Computed values

aluminum(III) oxide (Al₂O₃) [R3m], (112̄0) facet, 6.0 Å film
functional: DFT (PBE)
electron affinity: 2.45 eV
observed: Al2O3 (amorphous): electron affinity 3 eV

Na₂Au₂TeSe [Amm2], (010) facet, 9.3 Å film
functional: DFT (PBEsol)
ionization energy: 5.20 eV

WMo2S3Se3 [Cm], sheet, 2 layers
functional: r2SCAN+rVV10
remark: doubtful
electron affinity: 3.62 eV

Ru₂ZnSi [P4/mmm], (110) facet, 6.2 Å film
functional: DFT (PBE)
density of states within about 0.2 eV of the Fermi level: 1.030 states/eV per atom